1. Ga2S3 (space group Cmc21): r2SCAN+rVV10 smallest principal effective mass of holes 0.56 mₑ, hole effective mass in the heaviest direction 23.05 mₑ, energy separation between the VBM and the opposite-spin valence band edge 0.00 eV, separation ΔE between the top valence band and the next lower band at the hole band edge 0.12 eV
2. barium gallium selenide (BaGa4Se7) (space group Pc): r2SCAN+rVV10 smallest principal effective mass of holes 0.41 mₑ, hole effective mass in the heaviest direction 3.48 mₑ, energy separation between the VBM and the opposite-spin valence band edge 0.00 eV, separation ΔE between the top valence band and the next lower band at the hole band edge 0.15 eV
3. orthorhombic SiS2 (space group Ibam): r2SCAN+rVV10 smallest principal effective mass of holes 1.19 mₑ, hole effective mass in the heaviest direction 7.90 mₑ, energy separation between the VBM and the opposite-spin valence band edge 0.00 eV, separation ΔE between the top valence band and the next lower band at the hole band edge 0.98 eV